Calculated properties

At the DD-PBE0 on HSE06 geometries level, a Rh dopant on an Al site (Rh_Al) in α-Al₂O₃ [R3̄c, rhombohedral] (charge +1, spin 1/2, about C1 symmetry, nucleus: Al with 6 O at 1.82 to 2.05 Å, 2.7 Å from the atom with the most spin) shows a quadrupole coupling eQVzz/h of ²⁷Al of 6.51 MHz and a net spin on the atom (in its Voronoi cell) of 0.001 electrons.
At the r2SCAN on HSE06 geometries level, Au on Al's site in wurtzite AlN [P63mc] (charge -1, spin 1/2, about C3v symmetry, nucleus: Al with 4 N at 1.84 to 1.91 Å, 3.09 Å from the atom with the most spin, mean of 3 alike) shows a quadrupole coupling eQVzz/h of ²⁷Al of -2.97 MHz and a net spin on the atom (in its Voronoi cell) of 0.004 electrons.